Relaxed structures from a DFT study of Ga on Si's site near the interface of Si3N4 on the polar faces of Al0.25Ga0.75N

They can include metastable forms and reference structures, such as a clean host or a free molecule. Learned potentials proposed many of the starting structures, and made any amorphous part.

A periodic cell (Al20Ga56H21N146Si49, charge +1), relaxed in HSE06:
292
Lattice="11.4786 0 0 -0.4415 11.4701 0 -0.3003 -0.2072 23.7841" pbc="T T T"
H 7.256 10.315 0.034
N 10.191 1.21 0.477
N 0.031 6.638 0.54
N 9.164 4.415 0.685
N 6.983 1.986 0.801
N 3.822 2.725 0.839
N 0.742 3.529 0.842
N 6.08 5.034 0.771
N 2.117 8.906 0.842
N 10.555 9.686 0.825
N 4.291 11.09 0.786
N 8.296 7.377 0.926
N 5.236 8.05 0.918
N 1.628 0.422 0.955
N 3.092 5.813 0.966
N 7.459 10.426 1.015
Ga 8.735 2.503 1.244
Ga 10.131 7.864 1.333
Al 9.242 10.973 1.312
Ga 6.528 0.283 1.427
Ga 3.351 0.904 1.439
Al 0.398 1.683 1.355
Ga 5.679 3.197 1.396
Ga 10.943 4.878 1.397
Ga 7.824 5.579 1.445
Ga 1.781 7.058 1.372
Al 0.831 10.195 1.417
Ga 2.57 4.102 1.459
Al 4.756 6.276 1.454
Ga 6.978 8.635 1.55
Ga 3.892 9.336 1.495
N 9.222 10.936 3.231
N 0.353 1.755 3.271
N 8.786 2.514 3.252
N 10.96 4.846 3.31
N 10.097 7.841 3.294
N 0.855 10.076 3.325
N 6.52 0.207 3.374
N 3.486 0.957 3.384
N 5.656 3.322 3.355
N 2.572 4.054 3.404
N 7.822 5.547 3.369
N 4.823 6.33 3.373
N 1.728 7.114 3.37
N 3.891 9.322 3.42
N 6.943 8.613 3.458
Ga 1.681 0.445 3.909
Ga 10.093 1.239 3.931
Ga 6.992 2.015 3.921
Ga 9.198 4.284 3.942
Al 3.038 5.829 3.908
Ga 10.541 9.648 3.92
Ga 3.9 2.755 3.983
Ga 0.801 3.518 3.954
Al 6.083 5.055 3.968
Ga -0.036 6.608 3.983
Ga 8.326 7.341 3.972
Al 5.207 8.078 4.008
Al 2.132 8.855 3.99
Ga 7.449 10.438 3.96
Ga 4.337 11.144 4.028
N 3.001 5.836 5.838
N 1.693 0.45 5.886
N 10.096 1.217 5.886
N 6.984 1.955 5.896
N 3.897 2.743 5.927
N 0.781 3.531 5.91
N 9.252 4.289 5.895
N 6.106 5.036 5.855
N -0.03 6.551 5.937
N 8.332 7.355 5.914
N 5.183 8.123 5.889
N 2.158 8.848 5.893
N 10.532 9.645 5.875
N 7.42 10.455 5.915
N 4.363 11.125 5.98
Al 6.541 0.21 6.516
Ga 0.385 1.725 6.537
Ga 8.759 2.484 6.494
Ga 5.668 3.253 6.525
Ga 2.575 4.045 6.504
Al 10.989 4.787 6.495
Ga 7.873 5.546 6.477
Ga 4.773 6.31 6.501
Al 1.729 7.086 6.472
Ga 10.115 7.867 6.511
Ga 6.965 8.645 6.478
Al 3.887 9.362 6.508
Ga 0.827 10.139 6.535
Ga 9.209 10.908 6.53
Ga 3.45 0.959 6.554
N 6.528 0.212 8.422
N 8.759 2.477 8.441
N 11.011 4.763 8.391
N 7.838 5.536 8.423
N 1.744 7.08 8.366
N 6.929 8.628 8.423
N 3.91 9.325 8.4
N 3.42 0.992 8.523
N 0.418 1.677 8.511
N 5.637 3.277 8.492
N 2.628 3.998 8.468
N 4.836 6.298 8.467
N 10.112 7.892 8.464
N 0.835 10.174 8.52
N 9.213 10.895 8.491
Ga 8.297 7.364 8.943
Ga 9.221 4.281 8.973
Al 6.117 5.022 9.04
Ga -0.019 6.573 8.966
Al 5.206 8.08 8.995
Ga 10.094 1.217 9.09
Ga 6.98 1.986 9.077
Al 3.905 2.746 9.095
Ga 0.869 3.484 9.087
Ga 3.035 5.799 9.082
Ga 2.148 8.845 9.092
Ga 7.416 10.41 9.057
Ga 4.306 11.125 9.051
Al 1.716 0.436 9.155
Ga 10.554 9.674 9.174
N 9.247 4.279 10.905
N 0.009 6.593 10.895
N 8.31 7.407 10.853
N 5.174 8.071 10.878
N 10.076 1.269 11.043
N 3.92 2.755 11.002
N 6.18 4.998 10.961
N 2.99 5.826 11.044
N 7.414 10.421 11.017
N 4.254 11.033 10.997
N 1.678 0.42 11.083
N 7.041 1.969 11.053
N 0.868 3.45 11.08
N 2.155 8.791 11.066
N 10.531 9.691 11.266
Ga 11.037 4.806 11.439
Ga 7.95 5.626 11.439
Al 8.789 2.555 11.539
Ga 10.089 7.816 11.46
Ga 6.93 8.613 11.498
Ga 6.448 0.161 11.592
Al 0.364 1.686 11.629
Ga 5.685 3.219 11.628
Ga 4.813 6.268 11.557
Al 1.677 7.055 11.648
Al 3.901 9.251 11.577
Ga 3.469 0.951 11.696
Ga 9.106 11.012 11.737
Ga 2.628 4.039 11.78
Ga 0.93 10.097 11.867
H 0.235 1.553 13.214
H 3.663 1.12 13.282
N 8.713 5.994 13.276
N 9.83 7.129 13.275
N 6.052 0.044 13.425
N 8.909 2.953 13.353
N 11.031 4.982 13.416
N 6.764 8.472 13.375
N 5.093 6.103 13.465
N 1.349 7.157 13.531
N 3.962 8.678 13.548
N 5.554 3.154 13.731
N 2.934 4.315 13.676
N 8.982 0.007 13.809
H 0.202 4.291 13.789
N 1.499 9.814 13.823
Si 9.374 4.504 13.869
H 4.177 9.617 13.922
H 6.528 3.376 13.959
Si 5.409 7.672 14.044
Si -0.142 6.603 14.131
Ga 8.244 7.7 14.112
Si 4.545 4.67 14.224
Si 2.326 8.354 14.331
H 0.516 2.559 14.429
H 9.281 11.007 14.377
Si 5.574 1.367 14.464
Si 6.906 11.197 14.489
Si 8.805 1.729 14.56
N 7.232 1.413 15.139
N 0.597 3.312 15.12
Si 0.876 10.611 15.129
Si 2.194 3.906 15.163
N 1.513 0.807 15.384
N 9.245 4.354 15.536
N 10.654 10.655 15.558
N 3.387 2.748 15.711
N 4.637 0.488 15.785
N 10.069 1.845 15.754
N 5.689 7.703 15.757
N 6.548 10.231 15.823
N -0.413 6.77 15.855
N 8.505 8.088 15.863
N 4.683 4.859 15.955
N 2.786 8.057 16.011
Si -0.118 0.822 16.143
Si 10.614 3.447 16.058
H 9.122 5.177 16.109
Si 3.008 1.192 16.156
N 1.927 5.268 16.267
Si 7.002 8.671 16.375
Si 9.828 7.632 16.806
Si 4.359 7.955 16.754
N 1.279 10.044 16.761
Si 5.238 10.904 16.811
Si 4.529 3.366 16.857
H 6.409 2.077 16.95
Si 0.472 5.746 17.038
Si 3.426 5.421 17.073
Si -0.364 10.231 17.187
N 4.215 9.596 17.388
N 11.029 4.23 17.488
Si 2.492 9.177 17.471
N 5.68 2.384 17.596
H 6.809 6.091 17.703
N 2.568 1.383 17.793
N -0.16 0.35 17.871
N 10.358 8.932 17.852
N 9.399 6.459 17.962
N 4.041 6.731 17.962
N 6.821 0.153 18.067
N 3.481 4.027 18.064
N 7.02 8.81 18.067
H 2.014 0.65 18.205
N 0.591 6.754 18.45
H 8.685 2.169 18.621
Si 7.921 6.029 18.666
Si 2.666 2.751 18.807
Si 7.34 10.397 18.78
Si 10.033 3.912 18.933
Si 5.876 1.312 19.039
N 9.626 2.232 18.992
N 8.338 4.462 19.212
N 2.082 8.865 19.203
Si 10.345 0.71 19.294
Si 10.559 6.532 19.258
N 8.966 10.692 19.37
Si 10.107 9.323 19.536
Si 6.478 8.153 19.619
Si 4.259 6.305 19.691
N 4.963 -0.051 19.832
N 1.3 3.051 19.837
Si 1.59 7.282 19.803
N 10.921 4.994 19.949
N 3.825 2.304 19.969
N 5.407 4.931 20.038
N 2.551 5.878 20.133
N 7.484 6.886 20.12
N 6.389 2.514 20.243
N 9.883 7.793 20.196
N 4.871 7.948 20.153
N 6.624 9.781 20.217
Si 7.088 4.088 20.31
N 2.125 0.34 20.362
Si 1.118 4.675 20.484
N -0.038 9.91 20.497
Si 1.705 10.084 20.451
Si 4.883 3.39 20.625
Si 3.756 0.749 20.667
Si 4.766 9.765 20.685
Si 1.116 1.618 20.915
N 10.976 0.957 21.007
H -0.39 10.727 21.008
Si 8.678 7.391 21.345
N 0.684 7.371 21.408
H 0.147 8.237 21.369
N 3.122 9.909 21.541
Si 7.247 10.112 21.807
N 8.36 0.296 22.035
N 7.332 4.349 22.046
N 0.764 4.841 22.194
N 9.532 6.042 22.225
N 8.186 8.758 22.201
N 4.051 0.96 22.342
N 4.487 3.663 22.275
N 5.512 10.167 22.287
H 7.556 0.849 22.352
Si 9.799 1.271 22.39
N 1.655 2.311 22.402
N 10.095 3.049 22.39
H 5.442 6.156 22.406
Si -0.18 6.248 22.504
Si 8.944 4.418 22.699
Si 5.746 4.767 22.803
Si 4.033 10.85 22.825
Si 3.406 2.429 22.905
Si 0.355 3.361 22.904
H 1.888 8.686 23.607
H 10.206 9.459 23.587
H 7.939 7.335 23.702
H 4.967 7.895 23.683

A periodic cell (Al40Ga111H42N292Si99, charge +1), relaxed in HSE06:
584
Lattice="11.0371 11.4701 0 -11.9201 11.4701 0 -0.3003 -0.2072 23.7841" pbc="T T T"
H -4.19 10.313 0.017
H 7.271 10.316 0.034
N 0.039 6.633 0.533
N -1.724 12.673 0.47
N 9.759 12.676 0.477
N -0.402 18.106 0.537
N -2.305 4.412 0.68
N -2.748 15.881 0.68
N 0.752 3.526 0.836
N 2.124 8.9 0.842
N -0.916 9.681 0.822
N -7.173 11.081 0.769
N 4.299 11.084 0.783
N -4.929 13.452 0.799
N 6.55 13.454 0.801
N -8.088 14.187 0.831
N 3.388 14.191 0.835
N 0.307 14.995 0.838
N -5.831 16.499 0.766
N 5.647 16.501 0.766
N 1.683 20.375 0.844
N -1.357 21.155 0.828
N -3.174 7.374 0.918
N -6.234 8.045 0.913
N 5.244 8.045 0.917
N -3.616 18.845 0.925
N 3.1 5.807 0.963
N -4.009 10.421 1.003
N 7.468 10.424 1.016
N -10.283 11.89 0.957
N 1.193 11.887 0.954
N 2.658 17.281 0.965
Ga -3.178 13.969 1.24
Ga 8.302 13.972 1.244
Ga -1.338 7.858 1.331
Al -2.228 10.968 1.312
Al 9.251 10.973 1.317
Ga -1.781 19.332 1.333
Al 0.407 1.683 1.357
Ga -0.526 4.874 1.394
Ga -3.645 5.576 1.442
Ga 1.787 7.051 1.371
Al 0.838 10.189 1.417
Ga -5.381 11.745 1.42
Ga 6.093 11.75 1.427
Ga -8.556 12.367 1.435
Ga 2.917 12.369 1.437
Al -0.037 13.148 1.351
Ga -6.233 14.662 1.395
Ga 5.246 14.665 1.395
Ga -0.969 16.345 1.392
Ga -4.088 17.046 1.441
Ga 1.348 18.527 1.372
Al 0.398 21.664 1.421
Ga 2.579 4.096 1.457
Al 4.762 6.271 1.453
Ga -4.49 8.632 1.542
Ga 6.986 8.633 1.55
Ga -7.576 9.333 1.492
Ga 3.898 9.331 1.495
Ga 2.136 15.569 1.456
Al 4.323 17.743 1.452
N -2.251 10.934 3.229
N 9.229 10.939 3.235
N -3.128 13.983 3.248
N 0.36 1.757 3.274
N -2.684 2.515 3.252
N -0.513 4.845 3.308
N -1.376 7.838 3.291
N 0.861 10.072 3.324
N -0.084 13.223 3.266
N -0.955 16.317 3.305
N -1.817 19.313 3.294
N 0.421 21.548 3.329
N 2.576 4.053 3.404
N -3.651 5.546 3.365
N -6.648 6.33 3.372
N 4.827 6.327 3.373
N 1.732 7.11 3.368
N -4.528 8.612 3.45
N -7.579 9.322 3.418
N 3.896 9.32 3.42
N -5.392 11.673 3.368
N 6.085 11.677 3.373
N -8.425 12.425 3.383
N 3.051 12.425 3.381
N -6.259 14.79 3.354
N 5.222 14.792 3.354
N 2.136 15.524 3.401
N -4.093 17.017 3.366
N 1.294 18.585 3.369
N 6.949 8.614 3.458
Ga -1.378 1.243 3.94
Ga -2.274 4.286 3.949
Al 3.041 5.827 3.915
Ga -0.932 9.643 3.924
Ga -10.232 11.918 3.915
Ga 1.246 11.912 3.907
Ga -1.822 12.707 3.93
Ga -4.923 13.481 3.92
Ga 6.559 13.485 3.924
Ga -2.716 15.753 3.94
Al 2.604 17.299 3.908
Ga -1.371 21.12 3.925
Ga 0.805 3.521 3.964
Ga -0.032 6.605 3.99
Ga -3.146 7.34 3.974
Al -6.261 8.078 4.01
Al 5.213 8.076 4.01
Al 2.137 8.85 3.992
Ga -4.024 10.432 3.964
Ga 7.455 10.439 3.964
Ga -7.133 11.143 4.031
Ga 4.344 11.143 4.029
Ga -8.016 14.225 3.987
Ga 3.465 14.224 3.981
Ga 0.365 14.986 3.951
Al -5.832 16.523 3.969
Al 5.65 16.525 3.971
Ga -0.471 18.078 3.983
Ga -3.588 18.811 3.973
Al 1.7 20.327 3.992
N 3.002 5.837 5.845
N 2.566 17.309 5.837
N -1.377 1.224 5.895
N 0.779 3.54 5.921
N -2.223 4.295 5.9
N -0.029 6.552 5.941
N -3.141 7.355 5.911
N -6.284 8.126 5.891
N 5.189 8.122 5.889
N 2.163 8.844 5.893
N -9.311 8.853 5.896
N -0.943 9.643 5.876
N -4.055 10.45 5.917
N 7.428 10.457 5.917
N -10.223 11.928 5.893
N 1.257 11.921 5.88
N -1.821 12.687 5.882
N -4.932 13.423 5.895
N 6.551 13.427 5.896
N -8.022 14.218 5.932
N 3.461 14.213 5.922
N 0.343 15.003 5.905
N -2.664 15.761 5.892
N -5.81 16.506 5.855
N 5.67 16.509 5.856
N -0.466 18.025 5.935
N -3.582 18.827 5.913
N -1.38 21.12 5.88
N -7.109 11.127 5.984
N 4.37 11.125 5.979
Ga -2.714 2.494 6.51
Ga 2.571 4.048 6.521
Al -0.493 4.796 6.522
Ga -3.601 5.552 6.493
Ga -6.699 6.316 6.507
Ga 4.775 6.311 6.506
Al 1.724 7.086 6.487
Ga -1.363 7.866 6.528
Ga -4.499 8.638 6.498
Ga 6.97 8.648 6.481
Al -7.579 9.362 6.517
Al 3.89 9.362 6.511
Ga -10.644 10.144 6.543
Ga 0.831 10.138 6.536
Ga -2.266 10.907 6.533
Ga 9.216 10.914 6.537
Al -5.37 11.677 6.524
Al 6.106 11.684 6.52
Ga -0.052 13.195 6.534
Ga -3.156 13.955 6.493
Ga -6.249 14.724 6.528
Ga 5.232 14.725 6.526
Ga 2.139 15.516 6.5
Al -0.927 16.26 6.493
Ga -4.043 17.019 6.478
Al 1.293 18.561 6.472
Ga -1.799 19.341 6.514
Ga 0.389 1.735 6.556
Ga -8.464 12.432 6.561
Ga 3.014 12.429 6.553
N -0.483 4.78 8.419
N -3.647 5.544 8.43
N 1.732 7.082 8.38
N -4.53 8.618 8.444
N 6.934 8.633 8.425
N -7.553 9.325 8.41
N 3.914 9.325 8.4
N -5.381 11.679 8.43
N 6.092 11.687 8.424
N -3.158 13.954 8.438
N -0.907 16.24 8.387
N -4.079 17.012 8.422
N 1.305 18.56 8.363
N 0.421 1.694 8.531
N -2.716 2.492 8.454
N 2.617 4.003 8.486
N -6.645 6.309 8.469
N 4.836 6.3 8.469
N -1.37 7.899 8.471
N -10.633 10.183 8.527
N 0.843 10.178 8.509
N -2.267 10.902 8.486
N 9.22 10.905 8.496
N -8.494 12.467 8.527
N 2.983 12.463 8.518
N -0.02 13.15 8.504
N 5.197 14.748 8.486
N -6.282 14.75 8.493
N 2.189 15.47 8.461
N -1.803 19.37 8.465
Ga -3.618 18.84 8.946
Ga -2.276 4.302 9.025
Al -5.366 5.025 9.045
Ga -0.035 6.592 9.022
Ga -3.162 7.349 9.01
Al -6.252 8.082 9.021
Al 5.209 8.083 8.999
Ga -2.696 15.757 8.973
Al -5.801 16.496 9.042
Ga -0.456 18.05 8.966
Ga -1.386 1.231 9.107
Ga 0.849 3.511 9.131
Ga 3.03 5.809 9.093
Ga 2.148 8.847 9.099
Ga -9.317 8.851 9.098
Ga -4.05 10.399 9.075
Ga 7.423 10.417 9.063
Ga -7.165 11.129 9.057
Ga 4.311 11.126 9.054
Ga -1.824 12.689 9.088
Ga -4.936 13.458 9.078
Ga 6.542 13.464 9.087
Al -8.018 14.225 9.101
Al 3.467 14.217 9.092
Ga 0.43 14.956 9.082
Ga 2.593 17.272 9.076
Ga -0.919 9.68 9.18
Al -10.199 11.92 9.166
Al 1.279 11.906 9.152
Ga -1.358 21.154 9.181
N -2.28 4.301 10.95
N -5.349 4.993 10.941
N -0.014 6.627 10.947
N -3.137 7.37 10.919
N -6.268 8.078 10.911
N 5.182 8.074 10.88
N -2.669 15.758 10.905
N -0.429 18.073 10.893
N -3.602 18.884 10.855
N 2.991 5.839 11.048
N -4.05 10.401 11.041
N 7.424 10.425 11.021
N -7.213 11.042 11
N 4.262 11.033 10.998
N -1.843 12.751 11.037
N -8.003 14.237 11.005
N 3.472 14.219 10.996
N -5.733 16.471 10.961
N 2.53 17.295 11.03
N -1.404 1.279 11.055
N 0.831 3.49 11.133
N -9.3 8.799 11.072
N 2.161 8.794 11.067
N -10.232 11.91 11.094
N 1.244 11.899 11.075
N -4.873 13.442 11.053
N 6.598 13.444 11.059
N 0.424 14.924 11.071
N -0.928 9.74 11.201
N -1.375 21.17 11.271
Ga -0.877 16.283 11.436
Ga -3.965 17.104 11.442
Ga -0.51 4.854 11.526
Ga 6.936 8.62 11.501
Al -3.124 14.032 11.538
Ga -1.823 19.297 11.462
Al -2.692 2.569 11.575
Ga -3.615 5.609 11.578
Ga -6.69 6.264 11.551
Ga 4.814 6.271 11.56
Ga -1.382 7.885 11.598
Ga -4.495 8.584 11.558
Al -7.549 9.259 11.593
Al 3.905 9.252 11.581
Ga -5.453 11.627 11.586
Ga 6.012 11.637 11.595
Al -0.074 13.158 11.619
Ga -6.234 14.692 11.628
Ga 5.233 14.692 11.625
Al 1.242 18.532 11.644
Al 0.357 1.703 11.651
Al 1.669 7.06 11.676
Ga -2.348 11.013 11.736
Ga -8.437 12.433 11.697
Ga 3.028 12.42 11.698
Ga 2.615 4.059 11.787
Ga 9.113 11.022 11.752
Ga 2.183 15.505 11.771
Ga -10.528 10.109 11.87
Ga 0.929 10.101 11.86
H 0.241 1.501 13.228
H -0.203 13.027 13.206
H -8.191 12.599 13.287
H 3.217 12.579 13.279
N -3.187 17.47 13.276
N -2.07 18.606 13.275
N -2.543 2.937 13.38
N -4.513 8.268 13.446
N 6.779 8.473 13.378
N -5.836 11.485 13.418
N 5.63 11.519 13.43
N -2.997 14.43 13.352
N -0.87 16.458 13.416
N -0.696 5.189 13.45
N -3.414 5.758 13.495
N -6.49 6.103 13.452
N 5.12 6.098 13.465
N 1.369 7.138 13.548
N -1.505 7.803 13.49
N 3.978 8.672 13.548
N 0.932 18.641 13.528
N -7.435 8.687 13.55
N 2.967 4.316 13.663
N -6.346 14.612 13.726
N 5.115 14.618 13.734
N 2.479 15.745 13.668
N -9.925 9.827 13.82
N 1.525 9.817 13.813
N -2.91 11.486 13.797
N 8.558 11.463 13.816
H -0.22 15.765 13.782
H -0.029 4.528 13.876
Si -2.336 4.557 13.927
H -7.222 9.621 13.936
H 4.188 9.61 13.926
H 6.084 14.881 13.948
Si -2.529 15.98 13.87
Si -3.098 7.401 14.005
Si -6.002 7.61 14.038
Si 5.423 7.669 14.044
H -5.371 14.828 13.955
Si -0.237 6.829 14.112
Si -0.558 18.08 14.129
Ga -3.659 19.175 14.11
Si -7.353 16.134 14.222
Si 4.09 16.124 14.215
H 0.464 2.654 14.309
Si 2.334 8.339 14.321
Si 1.937 19.828 14.32
H -2.17 10.997 14.352
H 9.297 10.991 14.382
Si -6.337 12.815 14.442
H 0.065 14.023 14.42
Si -4.534 11.196 14.482
Si 6.924 11.193 14.493
Si 5.164 12.842 14.471
Si -3.097 13.196 14.553
Si 8.388 13.198 14.572
N 0.563 3.401 15.006
Si 2.18 3.926 15.126
Si -10.571 10.618 15.122
Si 0.874 10.595 15.114
N -4.674 12.871 15.128
N 0.153 14.767 15.12
N 6.813 12.87 15.157
Si 1.751 15.354 15.159
N -10.398 12.29 15.377
N 1.084 12.261 15.384
N -0.828 10.664 15.533
N -2.666 15.827 15.535
N -2.277 4.31 15.594
N -1.236 22.112 15.551
N -5.801 7.66 15.748
N -3.028 7.853 15.71
N -8.547 14.226 15.701
N 2.947 14.205 15.715
N -1.375 1.84 15.757
N 5.702 7.697 15.758
N -4.898 10.187 15.783
N 6.56 10.223 15.825
N -7.271 11.946 15.767
N 4.213 11.958 15.785
N -1.848 13.311 15.761
N -0.399 6.789 15.865
N 4.237 16.315 15.947
N -0.842 18.237 15.853
N -3.402 19.556 15.864
Si -0.858 3.463 16.022
N -8.683 8.049 16.005
N 2.802 8.054 16.008
N -7.213 16.321 15.952
Si -0.101 0.813 16.139
Si -0.548 12.287 16.136
Si -8.901 12.667 16.145
Si -1.304 14.911 16.058
H -2.786 16.65 16.109
H -2.445 5.099 16.201
Si 2.578 12.648 16.152
N 1.946 5.268 16.258
Si -4.453 8.595 16.287
N 1.487 16.723 16.258
Si 7.013 8.664 16.374
Si -1.686 7.584 16.747
Si -7.114 7.933 16.744
N 1.255 10.009 16.749
Si 4.369 7.953 16.753
N -10.167 10.056 16.757
Si -6.215 10.874 16.777
Si 5.248 10.898 16.807
Si -7.389 14.827 16.843
Si -2.078 19.099 16.803
H -5.515 13.53 16.92
Si 4.093 14.825 16.854
Si 0.485 5.758 17.007
H 5.978 13.544 16.952
Si 0.038 17.207 17.033
Si 3.44 5.413 17.062
Si 2.984 16.874 17.062
Si -0.392 10.208 17.152
Si -0.776 21.692 17.18
N -7.238 9.578 17.376
N 4.219 9.597 17.384
N -0.414 4.219 17.465
Si -8.965 9.171 17.46
Si 2.491 9.167 17.453
N -0.885 15.695 17.487
N -6.237 13.838 17.575
N 5.246 13.848 17.598
H -4.676 6.057 17.698
H -5.1 17.555 17.699
N -1.204 8.922 17.788
N -9.332 12.848 17.786
N 2.134 12.835 17.792
N -1.535 20.394 17.848
N -0.14 0.334 17.868
N -2.085 6.433 17.943
N -0.602 11.8 17.858
N 4.057 6.722 17.957
N -4.408 8.779 18.002
N -5.086 11.602 18.029
N -2.509 17.926 17.959
N 3.597 18.184 17.954
N 3.496 4.021 18.06
N 7.031 8.801 18.067
N 6.391 11.614 18.067
N 3.042 15.485 18.062
H -9.874 12.107 18.201
H 1.561 12.108 18.191
N 0.595 6.759 18.438
N 0.162 18.211 18.448
H -3.213 13.631 18.589
H 8.284 13.623 18.555
Si -3.555 6 18.652
Si -4.12 10.371 18.728
Si -3.987 17.494 18.661
Si 7.352 10.388 18.779
Si -9.247 14.218 18.798
Si 2.23 14.206 18.803
Si -1.422 3.901 18.904
Si -1.876 15.374 18.932
N -1.833 2.22 18.978
Si -6.025 12.765 19.009
Si 5.446 12.771 19.036
N -2.283 13.693 18.989
N -3.129 4.438 19.204
Si -0.917 6.521 19.227
N -9.383 8.856 19.191
N 2.1 8.854 19.191
N -3.571 15.925 19.206
Si -1.117 0.699 19.285
Si -1.567 12.165 19.281
Si -1.35 17.995 19.255
N -2.512 10.683 19.353
N 8.979 10.682 19.365
Si -1.382 9.305 19.49
Si -1.798 20.787 19.529
Si -4.983 8.134 19.567
Si 6.487 8.145 19.617
Si 4.265 6.297 19.682
Si 3.829 17.759 19.677
N 1.303 3.043 19.828
Si 1.592 7.276 19.79
N -6.944 11.416 19.809
N 4.53 11.411 19.83
N 0.863 14.51 19.833
Si 1.163 18.743 19.796
N -0.55 4.987 19.93
N -0.99 16.457 19.948
N -8.101 13.775 19.973
N 3.386 13.765 19.971
N -6.503 16.393 20.033
N 4.976 16.386 20.03
N 2.555 5.873 20.123
N -3.987 6.87 20.1
N -6.59 7.936 20.119
N 2.121 17.339 20.132
N -4.425 18.348 20.117
N -1.589 7.781 20.17
N 4.88 7.939 20.15
N -4.844 9.763 20.168
N 6.634 9.773 20.215
N -5.524 13.973 20.22
N 5.954 13.968 20.245
N -2.026 19.258 20.192
Si -4.377 4.068 20.303
Si -4.824 15.547 20.299
N -0.036 9.9 20.436
Si -9.76 10.076 20.439
Si 1.709 10.072 20.43
N -9.782 11.801 20.355
N 1.689 11.799 20.363
Si 1.121 4.669 20.469
Si 0.687 16.136 20.479
N -0.464 21.371 20.493
Si 4.449 14.849 20.621
Si -7.028 14.851 20.614
Si -6.696 9.752 20.653
Si 4.772 9.756 20.679
Si -8.15 12.215 20.653
Si 3.321 12.208 20.665
Si 1.128 1.611 20.907
Si 0.68 13.077 20.911
N -0.49 0.949 21.002
H -0.395 10.711 20.953
N -0.938 12.414 20.999
H -0.815 22.188 21.004
Si -2.792 7.381 21.32
Si -3.231 18.855 21.34
N 0.688 7.37 21.401
H 0.14 8.228 21.35
N 0.255 18.833 21.402
H -0.281 19.7 21.364
N -8.338 9.898 21.522
N 3.127 9.902 21.533
Si -4.219 10.1 21.766
Si 7.255 10.103 21.805
N -4.137 4.338 22.04
N -3.55 11.754 22.017
N 7.93 11.756 22.036
N -4.578 15.805 22.037
N 0.769 4.835 22.182
N -1.939 6.036 22.213
N 8.194 8.749 22.2
N -3.283 8.75 22.174
N 0.332 16.303 22.191
N -2.378 17.505 22.221
N -5.948 10.159 22.253
N 5.518 10.157 22.284
H -4.356 12.301 22.337
H 7.126 12.311 22.349
N -7.854 12.419 22.33
N 3.616 12.421 22.34
N -7.416 15.121 22.269
N 4.055 15.125 22.272
Si -1.668 1.263 22.386
N 1.667 2.305 22.396
N -1.374 3.042 22.386
H -6.025 6.148 22.397
H 5.457 6.146 22.4
Si -2.114 12.73 22.378
N 1.219 13.772 22.398
N -1.816 14.51 22.384
Si -0.173 6.244 22.494
Si -0.611 17.712 22.5
Si -2.525 4.412 22.692
Si -2.967 15.88 22.692
Si -7.426 10.837 22.805
Si 4.038 10.84 22.821
Si -6.162 16.227 22.796
Si 5.315 16.229 22.796
Si 0.366 3.356 22.897
Si -8.501 13.889 22.896
Si 2.972 13.892 22.901
Si -0.079 14.823 22.899
H 1.894 8.68 23.606
H -1.264 9.454 23.584
H 1.452 20.157 23.609
H -1.705 20.93 23.59
H -3.528 7.327 23.693
H -6.504 7.888 23.678
H 4.976 7.891 23.682
H -3.972 18.806 23.701
